First-principles data

vdW-DF3-opt2 gives TiMo₅ [Cmmm] a calculated band gap of 0.00 eV. r2SCAN meta-GGA gives LiSrTlCl6 [P312] a density of 3.486 g/cm³, a mean distance to the nearest neighbour of 2.664 Å, a lattice constant a of 6.872 Å, a lattice constant c of 5.959 Å and a mean distance from the Li site to its 6 nearest neighbours of 2.717 Å.